Formula, Space group, System, Functional, Remark, Result
LaAuO3, Pbcm, -, HSE06, -, largest eigenvalue of the κl tensor at room temperature (HSE06 + BTE) 10.24 W m-1 K-1
PtSeO4, C2/c, -, HSE06, -, largest eigenvalue of the κl tensor at room temperature (HSE06 + BTE) 9.29 W m-1 K-1
ScZnCsS3, "Cmcm, #63", -, HSE06, -, largest eigenvalue of the κl tensor at room temperature (HSE06 + BTE) 3.57 W m-1 K-1
MoNa3O4, "Pmn21, #31", temperature: 300, HSE06, "without scattering by spins, k-mesh untested", "largest eigenvalue of the κl tensor at room temperature (HSE06 + BTE) 4.04 W m-1 K-1; directionally averaged lattice thermal conductivity κL of the isotopically pure crystal at room temperature from the HSE06 phonon BTE 3.67 W m-1 K-1; HSE06 lattice thermal conductivity in the a direction at room temperature from the phonon BTE 4.04 W m-1 K-1; κL along b at room temperature (BTE, HSE06) 2.98 W m-1 K-1; c-axis κl at room temperature obtained by solving the BTE at the HSE06 level 3.92 W m-1 K-1"
AlSmSrO4, "I4mm, #107", temperature: 300, HSE06, -, "largest eigenvalue of the κl tensor at room temperature (HSE06 + BTE) 6.40 W m-1 K-1; directionally averaged lattice thermal conductivity κL of the isotopically pure crystal at room temperature from the HSE06 phonon BTE 5.87 W m-1 K-1; proportion of heat-carrying phonon scattering due to 4-phonon interactions at room temperature (Peierls-Boltzmann equation, HSE06 hybrid functional) 15.2 %; phonon mean free path at which the normalized cumulative κL reaches 0.5 (BTE with HSE06, T = 300 K) 33.4 nm; HSE06 lattice thermal conductivity in the a direction at room temperature from the phonon BTE 6.40 W m-1 K-1; κL along b at room temperature (BTE, HSE06) 6.40 W m-1 K-1"
Ti3PbO7, "P21/m, #11", -, HSE06, -, largest eigenvalue of the κl tensor at room temperature (HSE06 + BTE) 3.87 W m-1 K-1
PbTi2O6, Pbcn, temperature: 300, HSE06, -, "largest eigenvalue of the κl tensor at room temperature (HSE06 + BTE) 4.56 W m-1 K-1; directionally averaged lattice thermal conductivity κL of the isotopically pure crystal at room temperature from the HSE06 phonon BTE 3.96 W m-1 K-1; proportion of heat-carrying phonon scattering due to 4-phonon interactions at room temperature (Peierls-Boltzmann equation, HSE06 hybrid functional) 5.6 %; phonon mean free path at which the normalized cumulative κL reaches 0.5 (BTE with HSE06, T = 300 K) 35.9 nm; HSE06 lattice thermal conductivity in the a direction at room temperature from the phonon BTE 4.18 W m-1 K-1; κL along b at room temperature (BTE, HSE06) 3.04 W m-1 K-1"
Sn3Sr2O8, "P63mc, #186", -, HSE06, -, largest eigenvalue of the κl tensor at room temperature (HSE06 + BTE) 5.95 W m-1 K-1
In3AsP2, "Imm2, #44", temperature: 300, HSE06, -, "largest eigenvalue of the κl tensor at room temperature (HSE06 + BTE) 47.62 W m-1 K-1; directionally averaged lattice thermal conductivity κL of the isotopically pure crystal at room temperature from the HSE06 phonon BTE 46.72 W m-1 K-1; proportion of heat-carrying phonon scattering due to 4-phonon interactions at room temperature (Peierls-Boltzmann equation, HSE06 hybrid functional) 22.8 %; phonon mean free path at which the normalized cumulative κL reaches 0.5 (BTE with HSE06, T = 300 K) 1179.6 nm; HSE06 lattice thermal conductivity in the a direction at room temperature from the phonon BTE 47.62 W m-1 K-1; κL along b at room temperature (BTE, HSE06) 46.18 W m-1 K-1"
MgFeGaO4, Imma, temperature: 300, HSE06, without scattering by spins, "largest eigenvalue of the κl tensor at room temperature (HSE06 + BTE) 19.86 W m-1 K-1; directionally averaged lattice thermal conductivity κL of the isotopically pure crystal at room temperature from the HSE06 phonon BTE 19.73 W m-1 K-1; HSE06 lattice thermal conductivity in the a direction at room temperature from the phonon BTE 19.36 W m-1 K-1; κL along b at room temperature (BTE, HSE06) 19.57 W m-1 K-1; c-axis κl at room temperature obtained by solving the BTE at the HSE06 level 19.86 W m-1 K-1"
Cd4OS3, "P-43m, #215", -, HSE06, -, largest eigenvalue of the κl tensor at room temperature (HSE06 + BTE) 8.02 W m-1 K-1
CaGe4O9, "C2, #5", -, HSE06, -, largest eigenvalue of the κl tensor at room temperature (HSE06 + BTE) 7.77 W m-1 K-1; increase in lattice thermal conductivity on isotopic purification at room temperature (HSE06) 0.97 %